The reaction C=C + HBr → C(Br)-CH of one molecule with one C=C bond in a-C:H with 36 at.% H (modeled as C<sub>96</sub>H<sub>54</sub>) (at one 1.37 Å bond picked for a low product, with the attacked C bonded to 1 H and 2 C, and the double bond's other C to 3 C at angles of 108° and 127° to the bond, at the transition state) was studied in r2SCAN+rVV10 (remark: the glass is a bond-switching model; the highest of 2 saddles), where its Bader charge on the attacked C atom equals 0.02 e, its Bader charge of the double bond's other C equals -0.16 e, its Bader charge on the Br atom of the molecule equals -0.52 e and its Bader charge on the transferred H atom equals 0.20 e.